Simulation summary

r²SCAN predicts that monoclinic Mn2 Pd8 Zn1 (C2/m) has a shortest Pd–Zn distance of 2.66 angstrom and a shortest Mn–Pd distance of 2.67 angstrom.
r²SCAN gives hexagonal Cr3 Nb2 Si1 (P6₃/mmc) a Cr–Cr nearest-neighbor distance of 2.34 angstrom, a shortest Cr–Si distance of 2.49 angstrom and a shortest Nb–Si distance of 2.84 angstrom.
r²SCAN gives rhombohedral O13 Pb4 Sb3 Zr1 (R3m) a shortest Sb–O distance of 1.98 angstrom, a shortest Zr–O distance of 2.09 angstrom and a shortest Pb–O distance of 2.33 angstrom.
r²SCAN predicts that hexagonal Be2 Ni3 Y1 (P6/mmm) has a shortest Ni–Be distance of 2.23 angstrom and a shortest Y–Be distance of 2.87 angstrom.
r²SCAN+rVV10 gives C13H6F4I2N2S (P-1) a shortest C–I distance of 2.09 angstrom.
r²SCAN predicts that monoclinic Cr1 Se3 Ti1 (P2₁/m) has a shortest Cr–Se distance of 2.50 angstrom and a shortest Ti–Se distance of 2.50 angstrom.
r²SCAN gives monoclinic Al3 Ho2 Si2 (C2/m) a Si–Si nearest-neighbor distance of 2.37 angstrom, a shortest Al–Si distance of 2.60 angstrom and a shortest Ho–Si distance of 2.86 angstrom.
r²SCAN gives tetragonal Fe1 Ga1 Ru1 Ti1 (I4̄m2) a shortest Fe–Ga distance of 2.59 angstrom, a shortest Ti–Fe distance of 2.59 angstrom and a shortest Ti–Ru distance of 2.59 angstrom.
r²SCAN predicts that tetragonal Pt4 Si3 Ta1 Y2 (P4̄m2) has a shortest Pt–Si distance of 2.35 angstrom, a shortest Ta–Pt distance of 2.54 angstrom and a shortest Y–Si distance of 3.12 angstrom.
r²SCAN+U gives orthorhombic Cr1 F8 Mn2 Sr1 (Cmmm) a shortest Cr–F distance of 2.02 angstrom, a shortest Mn–F distance of 2.11 angstrom and a shortest Sr–F distance of 2.38 angstrom.
r²SCAN predicts that orthorhombic Ba3 In3 Sn8 (Immm) has a shortest In–Sn distance of 3.04 angstrom, a Sn–Sn nearest-neighbor distance of 3.06 angstrom, an In–In nearest-neighbor distance of 3.39 angstrom, a shortest Ba–In distance of 3.59 angstrom and a shortest Ba–Sn distance of 3.73 angstrom.
r²SCAN predicts that rhombohedral Ir1 Li6 O6 Tl1 (R3̄m) has a shortest Li–O distance of 1.94 angstrom, a shortest Ir–O distance of 2.00 angstrom and a shortest Li–Tl distance of 2.96 angstrom.
r²SCAN predicts that orthorhombic Ba3 Cu1 Pd2 (Pnma) has a shortest Pd–Cu distance of 2.62 angstrom, a shortest Ba–Pd distance of 3.20 angstrom and a shortest Ba–Cu distance of 3.25 angstrom.
r²SCAN+rVV10 gives monoclinic CH₆MnN₁₀ (P2₁/c) a shortest N–H distance of 1.03 angstrom, a shortest C–H distance of 1.09 angstrom, a N–N nearest-neighbor distance of 1.17 angstrom and a shortest Mn–N distance of 2.14 angstrom.
r²SCAN gives LaCo2SnSb (P4/nmm) a shortest Co–Sb distance of 2.49 angstrom, a shortest Co–Sn distance of 2.57 angstrom and a shortest La–Co distance of 3.30 angstrom.
r²SCAN predicts that tetragonal In1 Pd1 Rh1 Ti1 (I4̄m2) has a shortest Rh–In distance of 2.77 angstrom, a shortest Ti–Pd distance of 2.77 angstrom and a shortest Ti–Rh distance of 2.77 angstrom.